Compound	Symmetry	Theory	Lattice parameter a [Å]	Unit cell dimension b [Å]	Unit cell dimension c [Å]	Theoretical density [g/cm3]	Mean nearest-neighbour (NN) spacing [Å]
AlB₃N₄	Imm2	r2SCAN+D3(BJ)	2.631	13.36	4.689	2.326	1.495